{"formula": "alpha-quartz silica", "sg": "P3221", "case": "V_Si, M_tot = 0 μ_B at q = 0, M_tot = 1 μ_B at q = -1, metastable state at q = 0", "xc": "HISS", "remark": "may be a broken-symmetry spin state; one charge is never the lowest (negative U); the carrier's state changes on the way, so the curve is extrapolated; the carrier changes its orbital on the way; one vibration describes it poorly; from an extrapolated curve; such barriers missed their lab check, and real ones can be far lower", "classical electron-capture energy barrier from the crossing of the configuration-coordinate curves, initial charge 0 [eV]": 0.39}
{"formula": "Ga2O3 (amorphous)", "case": "Ga atom (bonded to 5 O; 2.84 Å from the defect) at interstitial H (charge -1; as a hydroxyl; nearest metals Ga at 2.5 Å, Ga at 2.5 Å, Ga at 2.8 Å, Ga at 2.9 Å and Ga at 3.1 Å)", "xc": "DFT-r2SCAN", "remark": "such values missed their lab check; a learned potential made the glass; metals trap two of the electrons", "⁷¹Ga QCC (C_Q) [MHz]": -18.1, "quadrupole asymmetry parameter η": 0.76}
{"formula": "h-BN", "sg": "P63/mmc", "case": "O on N's site next to a vacancy of B, at the measured lattice, charge -2, C2 symmetry", "xc": "DFT-PBEsol", "mean separation of the defect's oxygen atom from 2 neighbouring boron atoms [Å]": 1.379}
{"formula": "surface reaction Al(N(CH3)2)2(ads) + Ti(CH3)Cl3(ads) → Al(N(CH3)2)2Cl(ads) + Ti(CH3)Cl2(ads) on Al-terminated Al3Ti(110)", "xc": "harmonic transition-state theory on rev-vdW-DF2", "remark": "this method missed its lab check on barriers", "log10 of the site-normalized forward rate constant in s⁻¹ at unit coverages, 200 °C": 6.2, "log10 of the site-normalized forward rate constant in s⁻¹ at unit coverages, 300 °C": 7.4, "log10 of the site-normalized forward rate constant in s⁻¹ at unit coverages, 400 °C": 8.1, "log10 of the reverse reaction rate per site in s⁻¹ at unit coverages and 300 °C": 8.2}